Calculated properties

hexagonal La3Mg3PdIn2 (space group #189) / r²SCAN / width of hyperbolic range: 0.00 eV / mean interband ε2 from 800 to 2500 nm: 34
rhombohedral SrCuAu4Al2 (space group #166) / r²SCAN / nearest neighbours (Au–Al): 2.62 Å / nearest neighbours (Cu–Au): 2.64 Å / nearest neighbours (Sr–Au): 3.26 Å